CuZnCdMgO4 (space group Pm) | DFT-r2SCAN (remark: doubtful: it includes the strain energy of another functional's geometry) | alloy formation enthalpy from the Pm parent compounds MgCdZn2O4 and MgCdCu2O4: 13.02 meV per atom